r²SCAN run on KReCl₄F₂ (#139) (remark: doubtful: the cell and its end members may not have kept one structure) finished: mixing enthalpy with respect to Fm3̄m KReF₆ and Fm3̄m KReCl₆ = -21.45 meV atom⁻¹